PtNi3Al4 in I4/mmm was studied in vdW-DF-cx, where its density of electronic states g(E) within roughly 0.4 eV on either side of the Fermi level equals 0.422 states/eV per atom.
Within LDA, Ga substituting for C in 3R beta-CuCNS in R3m (1 in 8) (remark: doubtful: the moment doesn't fit the electron count, so bands are partly filled on this k-mesh) is found to have a net magnetic moment of the simulation cell (spin only) of 0.632 μ_B and a max. atomic spin moment m$_s$ of 0.112 μ_B.
Within HSEsol, Cu2SnTe3 in Cm is found to have a density of electronic states g(E) within roughly 0.4 eV on either side of the Fermi level of 0.043 states/eV per atom.
BaSrUCoO6 in F-43m was studied in HSE06, where its magnetic moment equals 0.30 Bohr magnetons per atom.
Within optB88-vdW, neutral antisite indium on the bismuth sublattice (next to 8 Bi and 4 Ca) in Bi$_5$Ca$_2$In in I4/mmm, tetragonal (32-atom host supercell, chemical potentials taken from the elemental phases) (remark: doubtful: it includes the strain energy of another functional's geometry) is found to have an E$_{form}$ of -0.11 eV.
a PdSn(11$\bar{2}$0) slab in P6$_3$/mmc, hexagonal (8.1 Å thin film) was studied in r2SCAN, where its computed band-gap energy equals 0.00 eV. Experimentally, bulk PdSn (B31, Pnma) has a band gap of 0 eV (a metal, no gap).
Within BLYP, Ba3Fe2PbO9 in P-3m1 is found to have a density of electronic states g(E) within roughly 0.4 eV on either side of the Fermi level of 0.226 states/eV per atom, a spin polarization near E$_F$ of -12.07 % and a max. atomic spin moment m$_s$ of 2.976 μ_B.
A slab cut parallel to the (100) plane of Ni$_5$Pd$_7$ (thickness of about 11 Å, with substitution of the outermost Ni by Co) was studied in PBEsol, where its WF equals 5.04 eV.
Within MACE-MPA-0 (machine-learned potential), AlAs$_4$GaIn$_3$P in C2, monoclinic is found to have a K$_0$ of 61 GPa.
A neutral interstitial copper atom in CdS$_5$SeZn$_5$ in R3, rhombohedral (periodic cell with 24 atoms) was studied in HSE06 (remark: doubtful: the moment doesn't fit the electron count, so bands are partly filled on this k-mesh), where its computed maximum bandgap in the neighbourhood of the Fermi energy equals 2.142 eV, its computed ε(lowest unoccupied) − ε(highest occupied) equals 0.000 eV, its net magnetic moment of the simulation cell (spin only) equals 0.750 μ_B and its max. atomic spin moment m$_s$ equals 0.135 μ_B.
Within PBEsol, a BaS$_3$V(110) slab in C222$_1$, orthorhombic (11.4 Å thin film) is found to have a magnetic moment of 0.09 Bohr magnetons per atom.
Ga6AlAs5Sb2 in I-4m2 was studied in r2SCAN, where its cell length a equals 4.110 Å and its c equals 40.64 Å.
Within HSE06, a Co$_3$CsO$_6$(100) slab in C2/m, monoclinic (9.4 Å thin film) is found to have an IP of 6.92 eV.
A neutral interstitial oxygen atom in P$_3$W$_2$ in C2/m, monoclinic (periodic cell with 30 atoms) was studied in TASK, where its density of electronic states g(E) within roughly 0.4 eV on either side of the Fermi level equals 0.319 states/eV per atom.
Within PET-MAD-S 1.6 (machine-learned potential), neutral antisite barium on the indium sublattice (4-fold site) in AuBaIn$_3$ in I4mm, tetragonal (25-atom host supercell, chemical potentials taken from the elemental phases) is found to have an E$_{form}$ of 0.58 eV.
Within rVV10, a sheet of WTe2 in Pmn21 (1 layer) is found to have an E$_f$ of 0.10 eV per atom.
Within PBEsol, a SSiU(100) slab in P4/nmm, tetragonal (5.6 Å thin film) is found to have a density of electronic states g(E) within roughly 0.2 eV on either side of the Fermi level of 2.074 states/eV per atom, a spin polarization near E$_F$ of 60.11 % and a max. atomic spin moment m$_s$ of 1.673 μ_B.
A neutral vacant aluminum site (next to 3 N) in AlAsGaN in Cm, monoclinic (36-atom host supercell, chemical potentials taken from the elemental phases) was studied in r2SCAN, where its E$_{form}$ equals 4.68 eV.
Au$_3$C$_6$KNa$_2$ in C2/m, monoclinic was studied in SOGGA, where its cell volume per atom equals 19.7 Å^3/atom.
MoS$_8$Ti$_2$W in Imm2, orthorhombic was studied in r2SCAN+D3(BJ) (remark: doubtful: the average over energy may be far from the value at the Fermi level itself, and can even change the other way), where its density of electronic states g(E) within roughly 0.4 eV on either side of the Fermi level equals 0.271 states/eV per atom.
Within PBEsol, a slab cut parallel to the (010) plane of Ba$_2$S$_3$Y (thickness t ≈ 13 Å (ordered-cell indices), Se substitution at the outermost S sites) is found to have a density of electronic states g(E) within roughly 0.2 eV on either side of the Fermi level of 0.395 states/eV per atom.
A neutral vacant rhodium site in AgRh$_2$Zn$_3$ in P4/mmm, tetragonal (periodic cell with 24 atoms) was studied in r2SCAN, where its density of electronic states g(E) within roughly 0.4 eV on either side of the Fermi level equals 0.287 states/eV per atom.
Within HSE06, a neutral Pt vacancy (site 4 of 5) in MoFePt14 in P4/mmm (32-atom cell) is found to have a density of electronic states g(E) within roughly 0.4 eV on either side of the Fermi level of 0.630 states/eV per atom, a spin polarization near E$_F$ of -15.60 %, a net magnetic moment of the simulation cell (spin only) of 13.65 μ_B and a max. atomic spin moment m$_s$ of 3.851 μ_B.
Within HISS, a 2D form of MoSe$_6$V$_2$ in C2/m, monoclinic (layer count 2) (remark: doubtful) is found to have a density of electronic states g(E) within roughly 0.2 eV on either side of the Fermi level of 0.122 states/eV per atom.
The (010) surface of BaCu2Al in Pmmn (10.4 Å film) was studied in r2SCAN (remark: doubtful), where its density of electronic states g(E) within roughly 0.2 eV on either side of the Fermi level equals 0.614 states/eV per atom.
Indium incorporated on the palladium sublattice (next to 6 Pd, 1 Pt and 5 Sb) in Pd$_3$PtSb in C2/m, monoclinic (on 1 of 18 sublattice sites) was studied in BEEF-vdW (remark: doubtful: it includes the strain energy of another functional's geometry), where its substitution energy equals 0.14 eV.
La$_4$O$_{10}$PbSn in P2/m, monoclinic was studied in HSE06, where its E$_f$ equals -2.66 eV per atom.
a CoMn(10$\bar{1}$0) slab in P$\bar{3}$m1, trigonal (6.3 Å thin film) was studied in AM05 (remark: doubtful), where its WF equals 4.49 eV.
As$_8$Ga$_9$N in P31m, trigonal was studied in HSE06, where its computed maximum bandgap in the neighbourhood of the Fermi energy equals 0.380 eV and its computed ε(lowest unoccupied) − ε(highest occupied) equals 0.380 eV.
AlClS in P3m1, trigonal was studied in LDA, where its cell volume per atom equals 22.0 Å^3/atom.
Within HSE06, neutral antisite zinc on the magnesium sublattice (site 1 of 2) in Mg$_5$O$_6$Zn in R32, rhombohedral (periodic cell with 48 atoms) is found to have a computed maximum bandgap in the neighbourhood of the Fermi energy of 4.180 eV and a computed ε(lowest unoccupied) − ε(highest occupied) of 4.180 eV.
Within r2SCAN, phosphorus incorporated on the oxygen sublattice (site 4 of 4) in O$_4$TiV in P2$_1$/m, monoclinic (on 1 of 16 sublattice sites) is found to have a net magnetic moment of the simulation cell (spin only) of 3 μ_B and a max. atomic spin moment m$_s$ of 0.811 μ_B.